Simulation summary

Calculations on La2Rh2Ga (space group Cmce) with PET-OMat-S (machine-learned potential) yield a lowest zone-center optical phonon frequency (negative if imaginary) of 53.55 cm^-1.
With DFT-PBEsol, we obtain for Nb5Ru (space group P4/mmm) a lowest zone-center optical phonon frequency (negative if imaginary) of 78.90 cm^-1.
With EAM (force field), we obtain for Ta8Au (space group I4/mmm) a lowest zone-center optical phonon frequency (negative if imaginary) of 59.51 cm^-1.
Calculations on Ta5Pd (space group Cmmm) with EAM (force field) yield a lowest zone-center optical phonon frequency (negative if imaginary) of 61.23 cm^-1.
Calculations on SrCaPtAu (space group F-43m) with DFT-PBEsol yield a lowest zone-center optical phonon frequency (negative if imaginary) of 51.09 cm^-1.
Calculations on ordered Cs0.5Rb0.5PbBi (space group Imm2) with PET-OMAD-S (machine-learned potential) yield a lowest zone-center optical phonon frequency (negative if imaginary) of 32.71 cm^-1.
Calculations on HfZrMoZn (space group P4mm) with DFT-PBEsol yield a lowest zone-center optical phonon frequency (negative if imaginary) of 99.08 cm^-1.
Calculations on Co2PtNi (space group I4/mmm) with PET-OMat-S (machine-learned potential) yield a lowest zone-center optical phonon frequency (negative if imaginary) of 149.6 cm^-1.
Calculations on CsRhSe2 (space group P-3m1) with SevenNet-0 (machine-learned potential) yield a lowest zone-center optical phonon frequency (negative if imaginary) of 45.57 cm^-1.
With DFT-PBEsol, we obtain for La4RuAu (space group C2/c) a lowest zone-center optical phonon frequency (negative if imaginary) of 35.78 cm^-1.
With SevenNet-0 (machine-learned potential), we obtain for ordered SrMg0.5Zn0.5Bi2 (space group I-4m2) a lowest zone-center optical phonon frequency (negative if imaginary) of 20.00 cm^-1.
Calculations on Nb4VMn5 (space group P4/mmm) with DFT-PBEsol yield a lowest zone-center optical phonon frequency (negative if imaginary) of 58.53 cm^-1.
Calculations on FePt3Cu2 (space group Cmmm) with DFT-PBEsol yield a lowest zone-center optical phonon frequency (negative if imaginary) of 80.82 cm^-1.
Calculations on Ti5MoCu2 (space group I4/mmm) with PET-MAD-S 1.6 (machine-learned potential) yield a lowest zone-center optical phonon frequency (negative if imaginary) of 83.56 cm^-1.
With DFT-PBEsol, we obtain for FeSeS (space group P21/c) a lowest zone-center optical phonon frequency (negative if imaginary) of 148.8 cm^-1.
Calculations on Co5Pd (space group P-3m1) with PET-OMat-S (machine-learned potential) yield a lowest zone-center optical phonon frequency (negative if imaginary) of 66.27 cm^-1.
Calculations on SrCa2Au (space group P4mm) with PET-MAD-S 1.6 (machine-learned potential) yield a lowest zone-center optical phonon frequency (negative if imaginary) of 67.13 cm^-1.
With PET-OMat-S (machine-learned potential), we obtain for ordered Ga0.4Al0.6As0.2Sb0.8 (space group Cm) a lowest zone-center optical phonon frequency (negative if imaginary) of 48.61 cm^-1.
With SevenNet-l3i5 (machine-learned potential), we obtain for Mg4NiCu2 (space group R-3m) a lowest zone-center optical phonon frequency (negative if imaginary) of 81.56 cm^-1.
Calculations on La2Ir2Ni (space group Immm) with DFT-PBEsol yield a lowest zone-center optical phonon frequency (negative if imaginary) of 62.80 cm^-1.
With PET-OMat-S (machine-learned potential), we obtain for TaFeB4 (space group P6/mmm) a lowest zone-center optical phonon frequency (negative if imaginary) of -149.5 cm^-1.
Calculations on AgCrTe2 (space group R-3m) with MACE-MPA-0 (machine-learned potential) yield a lowest zone-center optical phonon frequency (negative if imaginary) of 46.35 cm^-1.
With PET-OMat-S (machine-learned potential), we obtain for Ru2Rh2Co3 (space group R3m) a lowest zone-center optical phonon frequency (negative if imaginary) of 59.03 cm^-1.
With PET-OMAD-S (machine-learned potential), we obtain for Sr2Ag2PBi (space group P3m1) a lowest zone-center optical phonon frequency (negative if imaginary) of 32.98 cm^-1.
Calculations on LaSc2Ga2 (space group I4/mmm) with PET-OMAD-S (machine-learned potential) yield a lowest zone-center optical phonon frequency (negative if imaginary) of 79.20 cm^-1.
Calculations on Y5Sc4Rh4 (space group I4/m) with PET-MAD-S 1.6 (machine-learned potential) yield a lowest zone-center optical phonon frequency (negative if imaginary) of 49.47 cm^-1.
Calculations on RhNiCu2 (space group R-3m) with DFT-PBEsol yield a lowest zone-center optical phonon frequency (negative if imaginary) of 85.33 cm^-1.
Calculations on TiV6Mn2 (space group C2/m) with MACE-MPA-0 (machine-learned potential) yield a lowest zone-center optical phonon frequency (negative if imaginary) of 92.43 cm^-1.
With DFT-PBEsol, we obtain for PdCuSn2 (space group P-3m1) a lowest zone-center optical phonon frequency (negative if imaginary) of 120.0 cm^-1.
With PET-MAD-S 1.6 (machine-learned potential), we obtain for In2Ga2BAs5 (space group R3m) a lowest zone-center optical phonon frequency (negative if imaginary) of 37.62 cm^-1.
Calculations on Fr5HF4 (space group I4/m) with DFT-PBEsol yield a lowest zone-center optical phonon frequency (negative if imaginary) of 37.36 cm^-1.
Calculations on CoAl5 (space group P-3m1) with DFT-PBEsol yield a lowest zone-center optical phonon frequency (negative if imaginary) of 80.50 cm^-1.